Calculated properties

ScGaAl2N4 [Cm], at 7.5 GPa; DFT (PBEsol); effective mass of electrons 0.30 m_e